DFT results

RPBE run on single nitrogen atom on the (110) face of molybdenum (remark: the same calculation in r2SCAN+rVV10 missed its lab check on barriers) finished: hopping diffusion barrier in the easiest direction = 0.679 eV
harmonic transition-state theory on optB88-vdW//rev-vdW-DF2 run on the reaction Ir(C2H4)2(Cp)* + H* → Ir(C2H4)2* + CpH* on Si-terminated IrSi(011) (axes b < a < c) (remark: the same calculation in rev-vdW-DF2 missed its lab check on barriers; an adsorbed state has a lower form, perhaps behind a barrier; the path may rise further; only an estimate, as no saddle converged) finished: log10 of the forward rate constant in s⁻¹ (200 °C, per site at unit coverages) = 2.6, log10 of the forward rate constant in s⁻¹ (300 °C, per site at unit coverages) = 4.6, log10 of the forward rate constant in s⁻¹ (400 °C, per site at unit coverages) = 6.0
r2SCAN+rVV10//rev-vdW-DF2 run on reaction Sc(CH3CH(CH2)CH3)Br2* → Sc(CH3C(CH2)CH3)Br2* + H* on Al/Sc-terminated Al3Sc(111) (remark: this method puts whole depositions too far uphill) finished: reaction energy (each species adsorbed separately) = -0.10 eV
HSE06 on r2SCAN geometries run on amorphous In-Ga-Zn oxide (In:Ga:Zn = 1:1:2), Zn atom (bonded to 4 O at 1.95 to 2.01 Å), defect-free, quenched sample 3 (remark: such values missed their lab check; a learned potential made the glass) finished: quadrupole coupling C_Q of ⁶⁷Zn = 14.4 MHz
rev-vdW-DF2 run on the reaction Ru(PhEt)(chd)* → Ru(cyclo[C(CHCH3)CHCHCHCHCH])(chd)* + H* on Ru(0001) precovered with 10.1 H per nm², 1.59 nm² cell, PhEt: ethylbenzene, chd: 1,3-cyclohexadiene (remark: this method missed its lab check on clean surfaces' barriers; the search may have missed a lower arrangement of the layer) finished: activation barrier from the adsorbed reactant = 0.33 eV, energy of the transition state less that on the clean surface, both relative to the gas = 0.41 eV
r2SCAN+rVV10//rev-vdW-DF2 run on ScZn₁₂ (space group I4/mmm, tetragonal) (remark: not checked against measurements; counts from a magnetic state of an element, which rev-vdW-DF2 finds nonmagnetic) finished: formation energy = -0.17 eV/atom
r2SCAN+rVV10 run on SiMe2(NMe2)2 adsorbed on amorphous SiO2 with 4.1 Si-CH3 per nm², molecular adsorbate, areal density 0.69 nm⁻² (remark: one small patch, and a learned potential made the glass) finished: net Bader charge on the adsorbate = 0.02 e, vacuum level shift on adsorption = 0.11 eV
PBEsol on rescaled r2SCAN geometries run on TaAs (space group I41md), free-standing 0.6 nm diameter [110] nanowire, 8 atoms per repeat, as Ta4As4 (remark: not checked against measurements; partly reconstructed from the ideal cut) finished: excess energy over the bulk crystal (0 K) = 0.824 eV/atom, excess energy per nominal surface area (0 K) = 1.16 J/m²
RPBE//r2SCAN+rVV10 run on Si(111) terminated with one Br per outermost Si atom, etch step (*Si)2SiBr2 → the surface without it + SiBr2(g) (SiBr2 leaving; once the site has reacted with 1 HBr), surface unit cell of 1.15 nm² (remark: r2SCAN+rVV10 missed its lab check on desorption; includes the strain of a crowded layer; other bonds change too) finished: reaction energy (to the separated products) = -1.29 eV, desorption energy of the gaseous product = -0.22 eV
detailed balance with unit sticking on r2SCAN+rVV10//rev-vdW-DF2 run on SiH2I2 adsorbed on Si-terminated tetragonal MoSi2(112) (remark: the same calculation in rev-vdW-DF2 missed its lab check on binding energies) finished: log10 of the desorption rate constant in s⁻¹ (200 °C) = 10.5, log10 of the desorption rate constant in s⁻¹ (300 °C) = 11.5, log10 of the desorption rate constant in s⁻¹ (400 °C) = 12.2
DFT-HSE06 run on one F atom replacing one O atom in amorphous In-Ga oxide (In:Ga atomic ratio 2:1), O site, originally CN = 4 with r(Ga–O) = 1.92, 1.93 Å and r(In–O) = 2.12, 2.17 Å (remark: a learned potential made the glass; not checked against measurements; one site in one model) finished: reaction energy of filling the O vacancy (negative if favourable) (from ½F2, charge 0 when empty and +1 when filled, Fermi level at the conduction band minimum) = -4.83 eV, reaction energy of filling the O vacancy (negative if favourable) (from ½F2, charge +2 when empty and +1 when filled, Fermi level at the conduction band minimum) = -4.33 eV
ωB97M-V//ωB97X-D3(BJ) run on gaseous Ti(OH)3⁻, anion of: trihydroxotitanium finished: ground-state spin multiplicity = 1
dielectric-dependent range-separated hybrid r2SCAN run on Si on Ga's site in free-standing monolayer GaSe (remark: such values missed their lab check) finished: transition level above valence band (+1/-1) = 2.58 eV, transition level below conduction band (+1/-1) = 1.16 eV, transition level relative to the vacuum level (+1/-1) = -4.21 eV
DFT-r2SCAN run on underdense amorphous InGaZnO₄ of density 5.24 g/cm³, O atom (bonded to 1 Ga and 3 Zn; 3.36 Å from the defect) at an O vacancy (charge 0; the missing O was bonded to 1 In, 1 Ga and 1 Zn; nearest metals Zn at 1.7 Å, In at 1.7 Å, Ga at 2.8 Å, In at 3.1 Å and Ga at 3.3 Å) (remark: not checked against measurements; a learned potential made the glass; with the core hole its sign may differ) finished: initial-state O 1s binding-energy shift (relative to its element's mean in the defect-free film) = 0.01 eV, initial-state O 1s binding-energy shift (relative to the same atom without the defect) = 0.01 eV
PBEsol + transition-state theory with r2SCAN vibrations run on the Si vacancy on Ru/Si-terminated CsCl-type RuSi(110), ideal cut (remark: the same calculation in r2SCAN missed its lab check on pure metals' adatoms) finished: log10 of the defect's own diffusion coefficient in cm²/s at 300 °C (along [001]) = -9.5, log10 of the surface mass-transport diffusivity δD in cm³/s at 100 °C (along [001], stoichiometric crystal) = -54.4, log10 of the surface mass-transport diffusivity δD in cm³/s at 300 °C (along [001], stoichiometric crystal) = -38.9, log10 of the surface mass-transport diffusivity δD in cm³/s at 400 °C (along [001], stoichiometric crystal) = -34.6
ωB97M-V/SMD//B3LYP-D4 run on aqueous-phase B–O bond-breaking reaction between HF and [BF(OH)₂-OH]⁻, 1 M etchant, +3 explicit H2O, dissociative route (remark: this method missed its lab check) finished: electronic energy of the reactant complex relative to the separated reactants = -44.5 kJ/mol, electronic energy of the first transition state relative to the separated reactants (B-O breaks) = -33.7 kJ/mol, electronic energy of the intermediate relative to the separated reactants (with the bond broken and nothing in its place) = -49.4 kJ/mol, electronic energy of the second transition state relative to the separated reactants (B-F forms) = -26.9 kJ/mol, electronic energy of the product complex relative to the separated reactants = -79.1 kJ/mol